Calculated properties

Q: What does GGA-PBEsol give for zinc-blende AlP (space group F-43m) ((001) biaxial strain, ε = -2%)?
A: The low-frequency dielectric constant is 10.4.
In the lab, unstrained AlP (cubic, F-43m) shows a static permittivity of 9.6.